Task: estimate the DFT-r2SCAN result for monoclinic AgRuF5 in C2/c.
Answer: effective mass of conduction electrons along a direction inclined 8° to the reciprocal lattice vector a* 12 mₑ